Computed values

crystal	system	functional	interatomic distance between bonded Zr and N atoms [angstrom]	minimum Zr–C bond length [angstrom]	longest Zr–C bond [angstrom]	height z (z = 0 at the top heavy atom of the adsorbate-free surface) [angstrom]
adsorbate-free Ru (0001) facet	Zr atom (bonded to 3 N and 5 C) of intact adsorbed ZrCp(NMe2)3, coverage 0.99 × 10¹⁴ cm⁻²	r2SCAN+rVV10	2.20	2.64	2.69	2.7